Simulation summary

## Y2Sc3In3N8 (yttrium scandium indium nitride) (Cmm2, No. 35)
r²SCAN+D3(BJ)-ATM results
calculated largest Eg near the Fermi energy: 1.797 eV
calculated HOMO-LUMO energy gap ΔEHL: 1.797 eV

## ordered GaSe0.5S0.5 (Pmn21, No. 31), Bi at the Se position (site 1 of 2), site fraction 1/8
HSE06+D3(BJ) results
remark: doubtful: it includes the strain energy of another functional's geometry
substitution energy E_sub: 2.74 eV

## Mn-Ni compound MnNi5, (10-10)-oriented film, ~7 Å slab cut parallel to the {11-20} planes of the hexagonal parent structure
r²SCAN results
workfunction: 4.12 eV

## Mn2Cr3AlSe8 (R-3m)
vdW-DF-cx results
highest spin magnetic moment among all atomic sites: 4.490 Bohr magnetons

## W-Pt-Ni compound WPt6Ni (P4/mmm, No. 123), neutral vacant Ni site, 32-atom simulation cell
GGA-PBEsol results
remark: doubtful
total magnetization of the cell: 1.991 Bohr magnetons

## Ca6S2OCl6 (P-31m)
MACE-MPA-0+D3(BJ) (machine-learned potential) results
E_f: -2.57 eV per atom

## K2PdS2 (potassium palladium sulfide) (Cmc21, No. 36), (010) slab, 22.9 Å thick film
LDA results
calculated Eg: 0.20 eV

## ZrNi2Cu (I4/mmm), (100) surface, 3.8 Å film
HSE results
remark: doubtful: it includes the strain energy of another functional's geometry
surface energy: 2.04 J/m²

## AlNbCN (P3m1, No. 156), B at the C position, site fraction 1/9
GGA-PBEsol results
substitution energy E_sub: 0.91 eV

## Ti3TaNb (C2/m)
SevenNet-l3i5 (machine-learned potential) results
E_f: 0.02 eV per atom

## Y-Rh-Zn compound YRh2Zn2 (P4/mbm, No. 127), (100) slab, 10.8 Å thick film
GGA-PBEsol results
workfunction: 4.52 eV

## Nb-Au-Al compound NbAuAl (P63/mmc, No. 194), (11-20) slab, 4.4 Å thick film
GGA-PBEsol results
mean density of states in a window of roughly ±0.2 eV centred on EF: 0.660 states/eV per atom